Relaxed structures from a DFT study of interstitial H near the interface of amorphous Al2O3 on bixbyite In2O3(001)

They can include metastable forms and reference structures, such as a clean host or a free molecule. Learned potentials proposed many of the starting structures, and made any amorphous part.

A periodic cell (Al44HIn48O138, charge -1), relaxed in r2SCAN:
231
Lattice="10.1571 0 0 0 10.1571 0 0 0 26.5713" pbc="T T T"
O 6.529 4.02 0.122
O 1.993 4.535 0.239
O 3.905 9.469 0.35
In 2.695 7.762 0.936
In 7.904 2.687 1.11
In 0.113 4.956 1.052
In 7.618 7.744 1.124
In 0.231 9.826 1.056
In 5.311 0.574 1.247
In 2.726 2.8 1.21
In 5.351 5.424 1.221
O 9.329 1.235 2.087
O 1.208 6.435 2.129
O 6.327 9.089 2.12
O 4.215 4.035 2.222
O 4.018 6.786 2.315
O 1.732 9.159 2.401
O 3.667 1.34 2.534
O 8.757 4.138 2.466
O 6.795 6.332 2.503
O 9.084 8.654 2.455
O 6.516 1.739 2.62
O 1.379 3.633 2.656
In 7.835 0.115 3.318
In 2.661 5.244 3.305
In 0.483 7.754 3.642
In 9.981 2.68 3.673
In 5.519 7.758 3.654
In 4.915 2.674 3.758
In 2.66 0.155 3.98
In 7.787 5.222 4.045
O 3.995 8.717 4.741
O 1.342 1.702 4.817
O 6.436 3.681 4.814
O 9.096 6.811 4.79
O 6.783 9.189 4.841
O 8.737 1.274 4.855
O 3.649 4.134 4.896
O 1.723 6.352 4.869
O 9.197 4.031 5.248
O 6.306 6.434 5.22
O 1.239 9.111 5.194
O 4.085 1.331 5.267
In 0.138 0.493 6.218
In 2.67 2.703 6.223
In 7.76 2.697 6.226
In 5.205 4.901 6.239
In 0.139 5.589 6.22
In 2.656 7.775 6.213
In 7.737 7.776 6.207
In 5.21 9.959 6.203
O 6.315 1.362 7.162
O 1.248 4.048 7.191
O 4.078 6.438 7.189
O 9.162 9.119 7.163
O 6.775 4.123 7.548
O 8.704 6.356 7.544
O 3.614 9.209 7.531
O 1.693 1.281 7.565
O 9.093 1.726 7.628
O 1.31 6.82 7.636
O 6.382 8.744 7.613
O 4.002 3.665 7.664
In 7.722 0.168 8.401
In 2.654 5.243 8.442
In 0.464 2.712 8.759
In 5.535 2.697 8.781
In 4.828 7.797 8.759
In 9.918 7.783 8.767
In 2.633 0.16 9.104
In 7.73 5.253 9.096
O 6.378 6.83 9.835
O 6.747 1.28 9.927
O 3.962 1.73 9.916
O 9.07 3.669 9.853
O 1.292 8.756 9.88
O 8.684 9.212 9.92
O 1.669 4.128 9.974
O 3.592 6.395 9.957
O 1.195 1.364 10.325
O 6.318 4.074 10.291
O 9.152 6.44 10.327
O 4.042 9.147 10.309
In 5.116 0.529 11.341
In 7.735 2.722 11.279
In 0.093 4.881 11.312
In 5.197 5.609 11.292
In 2.635 7.829 11.328
In 7.68 7.803 11.288
In 0.067 10.016 11.309
In 2.616 2.661 11.358
O 4.072 4.034 12.146
O 6.23 9.137 12.227
O 1.193 6.43 12.34
O 9.124 1.393 12.367
O 6.342 1.827 12.593
O 8.683 4.141 12.627
O 6.753 6.374 12.611
O 9.032 8.795 12.629
O 1.617 9.236 12.637
O 1.286 3.636 12.736
O 3.982 6.858 12.686
O 3.517 1.269 12.841
In 7.593 0.16 13.431
In 2.681 5.247 13.411
In 4.831 2.706 13.829
In 0.348 7.763 13.784
In 9.918 2.763 13.937
In 5.483 7.737 13.945
In 7.835 5.344 14.172
In 2.433 0.007 14.388
O 3.691 4.097 14.811
O 8.855 7.051 14.838
O 6.933 8.993 14.91
O 4.136 9.011 14.955
O 5.703 1.218 15.122
O 8.471 1.252 15.125
O 6.653 3.61 15.055
O 0.887 1.419 15.213
O 9.387 4.293 15.286
O 2.166 6.129 15.289
O 6.033 6.152 15.279
O 1.307 8.625 15.387
Al 7.056 2.054 15.804
Al 8.049 8.178 15.94
Al 4.759 0.077 16.048
O 3.305 1.101 16.226
Al 6.044 4.754 16.291
Al 3.035 4.859 16.31
Al 9.742 0.737 16.388
O 1.563 3.818 16.5
Al 1.698 7.293 16.607
Al 1.953 2.068 16.793
Al 0.052 4.801 16.756
O 9.163 9.249 16.881
O 4.622 4.114 17.109
H 8.999 2.201 17.222
O 0.069 6.574 17.151
O 7.529 4.821 17.354
O 7.205 7.603 17.363
O 6.789 2.13 17.543
O 5.535 9.8 17.553
O 0.79 1.051 17.682
O 2.818 6.067 17.676
O 1.51 8.477 18.018
Al 8.056 3.298 18.316
Al 9.907 8.192 18.301
O 9.819 4.094 18.435
Al 7.731 6.265 18.363
O 2.538 2.791 18.513
Al 4.261 3.189 18.561
Al 5.911 8.22 18.552
Al 6.396 0.771 18.694
O 4.195 7.928 18.983
O 6.302 6.534 19.335
Al 2.65 8.681 19.322
Al 0.834 0.698 19.387
O 4.976 1.761 19.43
Al 1.157 3.622 19.357
Al 3.408 6.195 19.392
O 8.974 6.989 19.444
O 6.792 9.381 19.596
O 9.77 9.547 19.61
O 7 3.859 19.671
O 4.371 4.556 19.658
O 2.515 0.216 19.837
O 7.73 1.421 19.915
O 0.381 2.22 20.218
O 2.168 7.312 20.314
O 1.995 4.84 20.355
Al 6.029 5.257 20.529
Al 8.244 9.844 20.608
Al 3.981 1.001 20.812
Al 6.568 2.541 20.874
O 4.35 6.242 21.229
Al 8.62 6.792 21.219
Al 3.749 4.261 21.437
Al 9.366 2.296 21.599
O 3.174 2.471 21.572
Al 1.716 6.18 21.648
O 5.626 1.205 21.735
O 7.372 5.667 21.703
O 5.524 3.924 21.771
O 7.939 8.377 21.783
O 3.821 9.491 21.815
O 9.201 0.552 21.99
O 10.103 6.123 21.997
O 7.832 2.94 22.073
Al 4.045 7.709 22.184
O 0.229 3.402 22.563
O 2.602 4.671 22.799
O 1.529 0.957 22.943
Al 1.913 2.856 22.852
O 2.45 7.358 22.869
Al 6.979 4.236 23.041
Al 2.976 10.14 23.213
Al 6.991 8.287 23.322
Al 0.03 0.069 23.374
Al 9.988 4.976 23.398
Al 5.78 1.176 23.474
O 5.269 7.731 23.493
O 0.148 8.57 23.944
O 6.947 10.008 23.981
O 4.156 0.913 24.131
O 6.158 5.378 24.149
O 6.218 2.719 24.16
O 8.466 4.664 24.154
O 7.991 7.364 24.421
Al 1.796 7.704 24.538
O 1.745 3.104 24.634
O 0.887 5.876 24.562
O 2.529 9.352 24.672
O 9.529 1.046 24.77
Al 4.878 6.365 24.87
Al 2.389 4.858 25.105
Al 7.524 5.784 25.243
Al 7.964 0.346 25.37
O 4.174 4.593 25.358
O 3.181 6.812 25.431
Al 9.486 7.762 25.381
Al 0.51 2.234 25.567
Al 5.326 3.262 25.57
Al 3.267 0.473 25.752
O 6.065 6.733 26.273
O 0.91 8.065 26.317
O 8.646 9.137 26.299
O 4.262 2.007 26.433
O 1.624 1.157 26.539
O 6.981 1.163 26.517
O 9.629 3.21 26.547
O 8.823 6.331 26.531

A periodic cell (Al44HIn48O138, charge -1), relaxed in r2SCAN:
231
Lattice="10.1571 0 0 0 10.1571 0 0 0 26.5713" pbc="T T T"
O 6.487 4.009 0.133
O 1.94 4.506 0.218
O 3.864 9.448 0.348
In 2.654 7.742 0.934
In 7.864 2.678 1.124
In 0.078 4.947 1.054
In 7.586 7.735 1.139
In 0.198 9.812 1.061
In 2.692 2.792 1.212
In 5.321 5.416 1.237
In 5.268 0.556 1.256
O 9.302 1.226 2.09
O 1.183 6.422 2.13
O 6.295 9.082 2.129
O 4.183 4.022 2.226
O 3.988 6.779 2.323
O 1.706 9.152 2.405
O 3.64 1.333 2.54
O 8.731 4.127 2.474
O 6.769 6.321 2.514
O 9.059 8.644 2.463
O 6.485 1.727 2.628
O 1.355 3.628 2.659
In 7.814 0.11 3.325
In 2.639 5.235 3.315
In 0.47 7.751 3.648
In 9.965 2.67 3.677
In 5.5 7.748 3.664
In 4.898 2.671 3.766
In 2.645 0.149 3.986
In 7.777 5.217 4.053
O 3.987 8.716 4.75
O 1.337 1.705 4.827
O 6.427 3.676 4.822
O 9.089 6.802 4.788
O 6.771 9.182 4.844
O 8.729 1.269 4.859
O 3.641 4.133 4.906
O 1.716 6.352 4.875
O 6.3 6.431 5.228
O 1.239 9.109 5.2
O 4.079 1.328 5.273
O 9.197 4.027 5.252
In 0.146 0.498 6.225
In 2.672 2.703 6.238
In 7.763 2.696 6.231
In 0.141 5.582 6.225
In 2.658 7.776 6.22
In 7.737 7.773 6.208
In 5.212 9.961 6.209
In 5.205 4.897 6.251
O 9.168 9.116 7.139
O 6.319 1.365 7.169
O 1.256 4.05 7.211
O 4.082 6.441 7.199
O 8.712 6.354 7.536
O 3.624 9.211 7.544
O 1.709 1.28 7.582
O 9.109 1.735 7.631
O 6.787 4.123 7.557
O 1.322 6.818 7.639
O 6.388 8.747 7.613
O 4.012 3.665 7.677
In 7.734 0.174 8.388
In 2.667 5.248 8.455
In 0.487 2.709 8.782
In 5.56 2.708 8.798
In 4.839 7.804 8.767
In 9.939 7.79 8.753
In 2.683 0.179 9.125
In 7.766 5.237 9.099
O 6.396 6.821 9.818
O 6.785 1.291 9.933
O 4.009 1.747 9.947
O 9.108 3.667 9.876
O 1.331 8.759 9.879
O 8.713 9.217 9.871
O 1.695 4.143 10.001
O 3.612 6.4 9.973
O 1.253 1.371 10.346
O 6.353 4.076 10.312
O 9.191 6.425 10.297
O 4.088 9.163 10.336
In 7.697 7.795 11.238
In 7.788 2.717 11.297
In 0.133 4.915 11.348
In 5.232 5.623 11.302
In 2.655 7.835 11.339
In 0.111 9.995 11.28
In 5.209 0.545 11.364
In 2.657 2.694 11.375
O 4.104 4.068 12.18
O 9.202 1.377 12.335
O 6.322 9.163 12.252
O 1.206 6.48 12.406
O 9.093 8.691 12.493
O 6.433 1.829 12.643
O 8.743 4.138 12.65
O 6.793 6.377 12.603
O 4.022 6.904 12.698
O 1.677 9.243 12.673
O 3.626 1.333 12.843
O 1.349 3.67 12.788
In 2.709 5.313 13.441
In 7.811 0.132 13.48
In 4.932 2.791 13.826
In 5.54 7.805 13.918
In 0.359 7.891 13.874
In 9.961 2.745 13.968
In 7.893 5.364 14.17
In 2.59 0.084 14.297
H 9.583 9.6 14.554
O 3.913 4.332 14.843
O 8.904 7.031 14.91
O 6.963 9.054 14.923
O 4.216 9.107 14.973
O 1.091 1.412 15.089
O 6.703 3.683 15.052
O 5.75 1.369 15.226
O 8.628 1.415 15.154
O 9.402 4.276 15.337
O 2.139 6.221 15.319
O 6.104 6.249 15.276
O 1.375 8.811 15.577
Al 7.197 2.132 15.788
Al 0.028 0.081 16.002
Al 8.007 8.152 15.953
Al 4.794 0.202 16.073
Al 5.955 4.804 16.212
O 3.344 1.17 16.326
Al 3.091 4.951 16.321
O 1.65 3.871 16.48
Al 0.119 4.817 16.738
Al 1.777 7.354 16.706
Al 1.898 2.068 16.752
O 9.173 9.048 16.963
O 4.638 4.086 17.161
O 0.211 6.521 17.272
O 7.419 4.909 17.365
O 7.046 7.67 17.366
O 0.615 1.032 17.511
O 5.638 9.989 17.547
O 7.287 2.123 17.566
O 3.069 6.232 17.636
O 1.453 8.505 18.129
O 9.762 3.956 18.326
Al 7.991 3.539 18.391
Al 7.462 6.333 18.379
Al 9.864 8.082 18.362
O 2.428 2.74 18.523
Al 5.86 8.435 18.496
Al 4.137 3.199 18.583
Al 6.543 0.872 18.716
O 4.189 8.212 19.004
Al 0.729 0.648 19.245
Al 3.803 6.396 19.331
O 5.962 6.499 19.256
O 5.014 1.829 19.414
Al 1.058 3.535 19.396
O 8.779 6.926 19.44
Al 2.578 8.707 19.432
O 6.816 9.43 19.597
O 6.921 3.92 19.725
O 4.219 4.561 19.701
O 9.72 9.479 19.653
O 2.42 0.258 19.828
O 7.717 1.448 20.063
O 0.253 2.127 20.164
O 2.272 7.192 20.271
O 1.788 4.669 20.492
Al 5.926 5.28 20.624
Al 8.221 9.823 20.67
Al 3.923 0.988 20.782
Al 6.463 2.555 20.914
O 4.429 6.319 21.233
Al 8.552 6.779 21.251
Al 3.616 4.187 21.421
Al 9.234 2.245 21.553
O 3.096 2.419 21.566
Al 1.664 6.125 21.596
O 5.535 1.193 21.745
O 7.291 5.68 21.718
O 5.418 3.917 21.794
O 7.865 8.358 21.804
O 3.729 9.477 21.793
O 9.13 0.523 22.045
O 10.044 6.125 21.986
O 7.738 2.946 22.107
Al 3.992 7.711 22.216
O 0.131 3.361 22.527
Al 1.812 2.823 22.836
O 2.574 4.639 22.837
O 2.384 7.319 22.837
O 1.464 0.944 22.959
Al 6.905 4.211 23.09
Al 2.918 10.146 23.206
Al 10.137 0.058 23.406
Al 9.93 4.946 23.381
Al 6.925 8.282 23.352
Al 5.718 1.169 23.485
O 5.201 7.746 23.536
O 0.097 8.551 23.95
O 6.887 10.006 23.996
O 4.098 0.901 24.137
O 6.151 2.713 24.175
O 8.409 4.662 24.158
O 6.103 5.383 24.162
O 7.938 7.359 24.436
O 0.83 5.855 24.546
Al 1.741 7.675 24.516
O 1.661 3.09 24.617
O 2.486 9.323 24.654
O 9.477 1.028 24.799
Al 4.822 6.356 24.894
Al 2.339 4.829 25.075
Al 7.475 5.781 25.256
Al 7.911 0.333 25.387
O 4.127 4.579 25.38
O 3.122 6.794 25.422
Al 9.44 7.749 25.391
Al 0.457 2.222 25.581
Al 5.272 3.248 25.597
Al 3.217 0.446 25.752
O 6.019 6.725 26.288
O 0.864 8.053 26.321
O 8.597 9.124 26.309
O 4.216 1.985 26.44
O 1.583 1.141 26.537
O 6.931 1.157 26.529
O 8.78 6.32 26.538
O 9.576 3.202 26.556

A periodic cell (Al44HIn48O138, net moment 1 μB), relaxed in r2SCAN:
231
Lattice="10.1571 0 0 0 10.1571 0 0 0 26.5713" pbc="T T T"
O 9.577 3.179 0.001
O 6.546 4.005 0.141
O 1.95 4.522 0.203
O 3.864 9.414 0.339
In 2.643 7.718 0.929
In 0.086 4.936 1.037
In 7.585 7.712 1.146
In 0.2 9.793 1.079
In 7.872 2.663 1.151
In 2.702 2.795 1.192
In 5.297 5.39 1.195
In 5.26 0.531 1.262
O 9.302 1.208 2.109
O 1.177 6.408 2.134
O 6.297 9.065 2.137
O 4.19 4.003 2.231
O 3.982 6.758 2.308
O 1.708 9.126 2.416
O 3.638 1.318 2.538
O 8.75 4.121 2.486
O 6.752 6.293 2.508
O 9.057 8.624 2.47
O 6.486 1.705 2.637
O 1.367 3.609 2.652
In 7.813 0.093 3.331
In 2.641 5.219 3.306
In 9.974 2.661 3.679
In 0.47 7.733 3.651
In 5.495 7.722 3.655
In 4.898 2.655 3.761
In 2.646 0.135 3.982
In 7.775 5.205 4.047
O 1.337 1.69 4.835
O 6.427 3.659 4.827
O 9.09 6.79 4.805
O 3.991 8.7 4.751
O 8.732 1.252 4.873
O 3.641 4.123 4.908
O 1.719 6.334 4.88
O 6.775 9.165 4.855
O 6.306 6.42 5.234
O 1.236 9.094 5.212
O 4.081 1.314 5.278
O 9.196 4.015 5.262
In 0.141 0.483 6.225
In 2.673 2.691 6.227
In 7.765 2.68 6.228
In 5.207 4.884 6.237
In 0.144 5.57 6.224
In 2.66 7.762 6.213
In 7.741 7.763 6.21
In 5.218 9.948 6.202
O 6.324 1.348 7.181
O 1.257 4.038 7.213
O 4.088 6.427 7.2
O 9.171 9.108 7.185
O 3.629 9.195 7.544
O 1.705 1.272 7.588
O 9.104 1.719 7.649
O 6.789 4.115 7.561
O 8.722 6.352 7.559
O 6.401 8.738 7.627
O 4.012 3.653 7.676
O 1.327 6.808 7.652
In 7.742 0.157 8.406
In 2.673 5.235 8.439
In 0.488 2.696 8.768
In 5.564 2.699 8.775
In 4.85 7.787 8.75
In 9.942 7.779 8.767
In 2.672 0.162 9.107
In 7.758 5.244 9.094
O 6.405 6.827 9.842
O 6.786 1.283 9.942
O 4.003 1.738 9.934
O 9.111 3.668 9.874
O 1.322 8.757 9.895
O 1.703 4.127 9.995
O 3.625 6.381 9.972
O 8.716 9.212 9.95
O 6.357 4.069 10.311
O 9.183 6.434 10.339
O 4.086 9.153 10.321
O 1.243 1.362 10.365
In 5.186 0.542 11.323
In 7.785 2.72 11.277
In 0.132 4.883 11.316
In 5.244 5.616 11.289
In 2.678 7.823 11.305
In 7.711 7.794 11.278
In 0.12 9.995 11.318
In 2.664 2.685 11.354
O 4.122 4.049 12.178
O 6.292 9.158 12.237
O 1.238 6.429 12.346
O 9.163 1.371 12.377
O 6.405 1.845 12.622
O 6.797 6.38 12.621
O 9.116 8.734 12.642
O 8.748 4.126 12.66
O 4.026 6.891 12.696
O 1.688 9.187 12.68
O 1.354 3.652 12.779
O 3.619 1.328 12.852
In 7.642 0.191 13.449
In 2.73 5.279 13.396
In 4.92 2.783 13.843
In 0.466 7.709 13.864
In 5.51 7.776 13.935
In 9.972 2.749 13.951
In 7.884 5.341 14.174
H 9.575 9.578 14.204
In 2.562 0.091 14.283
O 3.889 4.339 14.839
O 8.937 7.002 14.903
O 6.976 9.001 14.881
O 4.175 9.1 15.004
O 1.075 1.432 15.096
O 6.708 3.634 15.076
O 5.803 1.306 15.181
O 8.669 1.257 15.22
O 2.094 6.304 15.248
O 6.121 6.212 15.284
O 9.368 4.214 15.374
O 1.22 8.895 15.507
Al 7.234 2.082 15.806
Al 8.001 8.11 15.934
Al 4.774 0.219 16.072
Al 10.144 0.193 16.071
Al 5.991 4.777 16.249
O 3.35 1.232 16.311
Al 3.085 4.985 16.303
O 1.639 3.92 16.456
Al 1.732 7.377 16.684
Al 1.906 2.13 16.773
Al 0.086 4.817 16.766
O 9.143 9.086 16.907
O 4.63 4.112 17.167
O 0.186 6.542 17.259
O 7.454 4.906 17.379
O 7.055 7.665 17.355
O 0.607 1.107 17.539
O 5.643 10.004 17.525
O 7.301 2.13 17.567
O 3.043 6.267 17.591
O 1.433 8.573 18.039
Al 9.839 8.136 18.343
Al 8.008 3.53 18.429
O 9.782 3.992 18.38
Al 7.458 6.336 18.39
O 2.41 2.82 18.535
Al 5.864 8.449 18.475
Al 4.135 3.235 18.607
Al 6.52 0.886 18.718
O 4.181 8.237 18.948
O 5.935 6.509 19.227
Al 0.717 0.711 19.279
Al 3.802 6.428 19.306
Al 2.576 8.765 19.337
O 4.991 1.835 19.392
O 8.768 6.973 19.431
Al 1.079 3.591 19.482
O 6.811 9.44 19.58
O 9.71 9.525 19.627
O 6.898 3.939 19.715
O 4.191 4.593 19.72
O 2.414 0.293 19.796
O 7.692 1.468 20.038
O 2.207 7.247 20.138
O 0.256 2.178 20.207
O 1.804 4.718 20.635
Al 5.896 5.298 20.614
Al 8.205 9.873 20.668
Al 3.926 1.014 20.784
Al 6.487 2.579 20.924
O 4.392 6.364 21.205
Al 8.502 6.832 21.243
O 3.086 2.432 21.541
Al 3.616 4.218 21.501
Al 1.559 6.303 21.47
Al 9.302 2.289 21.645
O 5.546 1.218 21.741
O 7.255 5.726 21.695
O 5.432 3.937 21.79
O 7.846 8.409 21.8
O 3.725 9.487 21.774
O 9.138 0.551 22.044
O 9.998 6.173 21.956
O 7.777 2.993 22.093
Al 3.999 7.729 22.23
O 0.207 3.397 22.584
O 2.355 7.307 22.763
Al 1.889 2.809 22.93
O 1.463 0.938 22.953
Al 6.9 4.228 23.093
O 2.787 4.48 23.07
Al 2.915 10.144 23.196
Al 10.137 0.052 23.411
Al 9.937 4.983 23.374
Al 6.919 8.306 23.361
Al 5.708 1.18 23.489
O 5.201 7.762 23.537
O 0.098 8.541 23.937
O 6.88 10.023 24.001
O 4.083 0.908 24.125
O 8.409 4.69 24.134
O 6.151 2.727 24.168
O 6.096 5.395 24.156
O 7.939 7.374 24.427
O 0.868 5.842 24.503
Al 1.738 7.638 24.492
O 2.502 9.288 24.625
O 1.691 3.008 24.701
O 9.471 1.016 24.798
Al 4.841 6.365 24.916
Al 2.41 4.785 25.04
Al 7.479 5.791 25.254
Al 7.904 0.334 25.4
O 3.133 6.769 25.359
Al 9.438 7.761 25.395
Al 0.452 2.181 25.619
Al 5.319 3.219 25.64
O 4.203 4.594 25.557
Al 3.21 0.417 25.751
O 6.045 6.739 26.289
O 0.873 8.035 26.305
O 8.598 9.126 26.32
O 4.224 1.954 26.441
O 6.916 1.166 26.528
O 8.793 6.321 26.524
O 1.575 1.085 26.562

A periodic cell (Al44HIn48O138, charge +1), relaxed in r2SCAN:
231
Lattice="10.1571 0 0 0 10.1571 0 0 0 26.5713" pbc="T T T"
O 9.587 3.193 0.005
O 6.56 4.024 0.136
O 1.961 4.539 0.214
O 3.872 9.426 0.34
In 2.653 7.732 0.933
In 0.093 4.95 1.038
In 7.591 7.725 1.148
In 0.208 9.806 1.081
In 7.881 2.678 1.151
In 2.711 2.806 1.192
In 5.305 5.401 1.196
In 5.27 0.541 1.262
O 9.309 1.22 2.112
O 1.183 6.42 2.138
O 6.303 9.077 2.144
O 4.2 4.013 2.232
O 3.989 6.769 2.313
O 1.714 9.137 2.421
O 3.647 1.327 2.54
O 8.759 4.131 2.49
O 6.759 6.305 2.513
O 9.063 8.635 2.474
O 6.497 1.716 2.638
O 1.378 3.616 2.657
In 7.82 0.102 3.33
In 2.648 5.229 3.3
In 0.473 7.742 3.648
In 9.982 2.669 3.674
In 5.502 7.731 3.654
In 4.907 2.663 3.755
In 2.653 0.144 3.979
In 7.782 5.215 4.045
O 1.342 1.694 4.837
O 6.434 3.668 4.827
O 9.097 6.802 4.814
O 3.999 8.711 4.756
O 8.74 1.253 4.879
O 3.647 4.133 4.907
O 1.724 6.34 4.882
O 6.787 9.175 4.866
O 6.314 6.431 5.242
O 1.237 9.1 5.218
O 4.09 1.324 5.281
O 9.202 4.021 5.265
In 0.145 0.486 6.222
In 2.679 2.7 6.213
In 7.771 2.683 6.217
In 5.212 4.89 6.225
In 0.151 5.577 6.215
In 2.664 7.768 6.202
In 7.748 7.77 6.213
In 5.229 9.957 6.196
O 6.334 1.351 7.187
O 1.263 4.045 7.211
O 4.091 6.432 7.197
O 9.181 9.114 7.224
O 3.635 9.2 7.543
O 1.709 1.28 7.588
O 6.794 4.115 7.557
O 8.732 6.359 7.567
O 6.414 8.748 7.646
O 9.107 1.723 7.656
O 4.015 3.658 7.675
O 1.337 6.815 7.659
In 7.756 0.163 8.41
In 2.679 5.238 8.425
In 4.844 7.79 8.729
In 0.496 2.705 8.75
In 5.569 2.7 8.756
In 9.953 7.772 8.77
In 2.677 0.169 9.091
In 7.764 5.236 9.077
O 6.392 6.815 9.82
O 6.789 1.275 9.945
O 4.009 1.741 9.928
O 9.118 3.664 9.878
O 1.318 8.765 9.911
O 1.707 4.136 9.993
O 3.629 6.378 9.972
O 8.737 9.231 10.022
O 6.365 4.064 10.306
O 9.17 6.442 10.348
O 4.078 9.154 10.321
O 1.25 1.373 10.364
In 7.66 7.803 11.221
In 5.178 0.547 11.306
In 2.671 2.692 11.332
In 7.787 2.707 11.257
In 0.129 4.882 11.3
In 5.245 5.607 11.272
In 2.682 7.82 11.287
In 0.141 10.011 11.315
O 4.137 4.04 12.178
O 6.278 9.166 12.239
O 1.257 6.416 12.331
O 9.154 1.299 12.401
O 6.392 1.868 12.609
O 6.801 6.389 12.613
O 8.749 4.093 12.658
O 4.019 6.889 12.696
O 1.629 9.185 12.691
O 1.354 3.647 12.766
O 8.996 8.627 12.801
O 3.611 1.333 12.855
In 2.745 5.25 13.367
In 7.563 0.238 13.473
H 8.633 8.059 13.544
In 9.979 2.749 13.942
In 4.918 2.78 13.855
In 0.658 7.641 13.946
In 5.493 7.762 13.941
In 7.877 5.321 14.156
In 2.545 0.133 14.289
O 3.871 4.346 14.835
O 8.93 7.073 14.805
O 6.99 8.962 14.867
O 4.154 9.102 14.994
O 1.062 1.474 15.118
O 6.713 3.604 15.091
O 8.678 1.177 15.213
O 5.837 1.26 15.152
O 2.081 6.387 15.22
O 6.149 6.187 15.278
O 9.365 4.232 15.357
O 1.143 8.989 15.491
Al 7.255 2.049 15.811
Al 8.001 8.107 15.965
Al 4.772 0.211 16.069
Al 10.143 0.225 16.121
O 3.361 1.259 16.277
Al 6.033 4.766 16.274
Al 3.104 4.973 16.318
O 1.635 3.947 16.441
Al 1.726 7.358 16.738
Al 1.914 2.154 16.78
Al 0.067 4.807 16.777
O 9.13 9.099 16.923
O 4.64 4.12 17.164
O 0.153 6.547 17.223
O 7.485 4.897 17.393
O 7.059 7.642 17.364
O 5.644 9.989 17.519
O 0.619 1.13 17.564
O 7.31 2.119 17.563
O 3.021 6.258 17.59
O 1.425 8.571 18.043
O 9.79 3.985 18.383
Al 7.477 6.324 18.417
Al 9.823 8.164 18.369
O 2.419 2.845 18.521
Al 8.017 3.505 18.457
Al 5.865 8.431 18.493
Al 4.148 3.247 18.617
Al 6.511 0.881 18.722
O 4.17 8.227 18.935
O 5.952 6.526 19.241
Al 0.719 0.732 19.308
Al 3.778 6.432 19.332
Al 2.575 8.775 19.35
O 4.986 1.833 19.381
O 8.786 6.985 19.442
Al 1.092 3.604 19.494
O 6.813 9.443 19.582
O 9.71 9.547 19.634
O 6.893 3.952 19.713
O 4.197 4.609 19.72
O 2.416 0.305 19.793
O 7.688 1.484 20.022
O 2.195 7.254 20.139
O 0.262 2.2 20.223
O 1.816 4.736 20.633
Al 5.9 5.318 20.628
Al 8.201 9.892 20.681
Al 3.936 1.024 20.793
Al 6.499 2.595 20.933
O 4.39 6.382 21.204
Al 8.513 6.848 21.263
O 3.091 2.446 21.538
Al 3.625 4.227 21.509
Al 1.567 6.311 21.49
O 5.558 1.231 21.74
Al 9.324 2.309 21.677
O 7.264 5.739 21.695
O 5.439 3.95 21.791
O 7.851 8.426 21.806
O 3.728 9.501 21.77
O 9.142 0.569 22.048
O 10.006 6.183 21.968
O 7.79 3.011 22.091
Al 4.007 7.745 22.244
O 0.224 3.417 22.6
O 2.363 7.325 22.769
O 1.467 0.953 22.949
Al 1.903 2.822 22.944
Al 6.91 4.237 23.105
O 2.792 4.498 23.07
Al 2.917 -0.001 23.198
Al 10.143 0.063 23.418
Al 9.944 4.998 23.393
Al 6.927 8.32 23.373
Al 5.715 1.192 23.493
O 5.211 7.778 23.542
O 0.104 8.553 23.94
O 6.889 10.039 24.004
O 4.087 0.924 24.12
O 8.415 4.698 24.143
O 6.159 2.741 24.166
O 6.103 5.411 24.157
O 7.948 7.382 24.43
O 0.878 5.857 24.514
Al 1.744 7.654 24.503
O 2.507 9.304 24.627
O 1.708 3.021 24.711
O 9.48 1.033 24.8
Al 4.849 6.377 24.923
Al 2.421 4.803 25.054
Al 7.484 5.799 25.265
Al 7.913 0.349 25.404
O 3.141 6.781 25.362
Al 9.444 7.774 25.4
Al 0.463 2.194 25.624
Al 5.33 3.231 25.643
O 4.214 4.607 25.561
Al 3.218 0.431 25.754
O 6.053 6.752 26.294
O 0.882 8.048 26.308
O 8.606 9.141 26.324
O 4.233 1.966 26.441
O 6.921 1.184 26.528
O 8.8 6.334 26.53
O 1.583 1.097 26.567
